First-principles data

Calculations on the reaction Hf(NMe2)4 → C8H23HfN4* + H* (by C-H scission; Hf(NMe2)4 = tetrakis(dimethylamido)hafnium) at a full inhibitor layer of 1,2,4-triazole (bound by triazole → C2H2N3* + ½ H2; 5.4 per nm²) on bare Cu(111) surface (slab cell with a surface area of 1.48 nm²) with r2SCAN+rVV10 (remark: the inhibitors move aside, over an unknown barrier) yield a q_Bader of the reacting Cu atom at the transition state of 0.06 e, a q_Bader of the reacting C atom at the transition state of 0.59 e and a q_Bader of the reacting H atom at the transition state of -0.18 e. With r2SCAN+rVV10, we obtain for the reaction Hf(NMe2)4 → Hf(NMe2)3* + NMe2* (Hf(NMe2)4 = tetrakis(dimethylamido)hafnium) at a full inhibitor layer of 3-hexyne (bound by hexyne + H* → C6H11*; 2.8 per nm²), less one molecule per cell, on Cu2O(100) with 5.6 bridging OH/nm² (model of native copper oxide) (slab cell with a surface area of 1.43 nm²) (remark: an unconfirmed saddle) a q_Bader of the reacting Cu atom at the transition state of 0.70 e, a q_Bader of the reacting O atom at the transition state of -1.29 e, a q_Bader of the reacting Hf atom at the transition state of 2.44 e and a q_Bader of the reacting N atom at the transition state of -1.15 e.